DFT results

* La2Pd3Au in Fmmm: r2SCAN meta-GGA permittivity at 633 nm (ε1) 4.9, permittivity at 633 nm (ε2) 16